First-principles data

Task: estimate the GGA-PBEsol result for a neutral missing nitrogen atom (VN) (next to 4 Sc and 2 Zr) in cubic Sc3ZrN4 (Pm-3m, No. 221) (32 atoms per supercell).
Answer: electronic DOS in a window of about ±0.4 eV centered on the Fermi energy 0.161 states/eV per atom